## the reaction NH* → H* + N* on Ru(0001)
harmonic transition-state theory on RPBE//rev-vdW-DF2 results
log₁₀ of the forward rate constant k$_f$ (s⁻¹) at 200 °C: 3.2
log₁₀ of the forward rate constant k$_f$ (s⁻¹) at 300 °C: 5.0
log₁₀ of the forward rate constant k$_f$ (s⁻¹) at 400 °C: 6.3
log10 of the backward rate constant in site⁻¹ s⁻¹ at 300 °C and unit coverages: 2.6

## reaction Mo(N(CH3)2)4* → Mo(CH3NCH2)(N(CH3)2)3* + H* on Mo(110) precovered with 9.1 NH per nm², lateral cell area: 1.75 nm²
harmonic transition-state theory on r²SCAN+rVV10//rev-vdW-DF2 results
remark: the same calculation in rev-vdW-DF2 missed its lab check on clean surfaces' barriers; the layer rearranges into a higher form than its reference, and a lower one may exist; may be too fast, as any rise to the separated fragments isn't counted
log₁₀ of the forward rate constant k$_f$ (s⁻¹) at 200 °C: 7.8
log₁₀ of the forward rate constant k$_f$ (s⁻¹) at 300 °C: 8.6
log₁₀ of the forward rate constant k$_f$ (s⁻¹) at 400 °C: 9.2
log10 of the reactive sticking probability at 300 °C, assuming no blocking by the layer: -0.1